compound; symmetry; theory; result
orthorhombic intermetallic TiNbWAg; Pmmm; MACE-MPA-0 (machine-learned potential); "Voigt–Reuss–Hill shear modulus 52.05 GPa; aggregate Young's modulus Y (VRH) 140.3 GPa; ν (Hill average) 0.348; longitudinal acoustic velocity (polycrystalline average) 4.558 km/s; transverse sound velocity vt of the polycrystalline aggregate 2.203 km/s; Debye temperature ΘD from the average sound velocity 288.1 K"
tetragonal intermetallic Mg3Cu2In; P4/mmm; DFT-r2SCAN; volume 17.7 Å³ per atom